Simulation summary

| formula | symmetry | system | theory | result |
|---|---|---|---|---|
| HgIn4P4S | R3m | Cd-on-In substitution (site 2 of 4), 1 in 16 | PET-OMAD-S (machine-learned potential) | substitution energy E_sub 0.81 eV |
| Sc2FeAl4Ge2 | I4/mmm | - | PET-OMat-S (machine-learned potential) | E_form -0.54 eV/atom |